Calculated properties

reduced-density amorphous InGaZnO4 (ρ = 5.53 g cm⁻³), In atom (bonded to 4 O; to 5 O without the defect; 3.48 Å from the defect) at interstitial H (charge +1; as a hydroxyl; nearest metals Zn at 2.6 Å, In at 2.7 Å, In at 2.8 Å, Ga at 3.2 Å and Ga at 3.2 Å)
functional: DFT (r2SCAN)
remark: such values missed their lab check, which had only other elements; a learned potential made the glass; includes a lasting rearrangement of the glass
¹¹⁵In NMR quadrupolar coupling parameter C_Q: -279 MHz
electric field gradient asymmetry parameter: 0.66